First-principles data

* Cd₂ZnSe₂Te (I4̄m2, tetragonal): LDA effective mass of electrons 0.05 m_e
* TiNb2MoN4 (P3m1): PET-OMat-S (machine-learned potential) (remark: without LO-TO splitting) top zone-centre optical mode 611 cm-1
* LaZnAl (Imma): PBEsol bulk resistivity at room temperature 31.9 micro-ohm cm
* InGaAl2Sb4 (C2/m): HSE06 calculated E_g 0.00 eV
* Th₃S₃H₃IBr₂ (Cm, monoclinic): MS0 (remark: doubtful) effective mass of electrons 1.46 m_e
* AgNi₂AlO₄ (I4̄2m, tetragonal), ε_biax = +2.4% in the (110) plane: PBEsol+U largest on-site spin moment 1.641 Bohr magnetons
* MgAg₂Al₂ (C2/m, monoclinic): PBEsol bulk modulus 83 GPa
* manganese aluminum (MnAl) (Pm3̄m, cubic), ε_biax = +0.8% in the (110) plane: r²SCAN+SOC net spin moment 1.67 μB/atom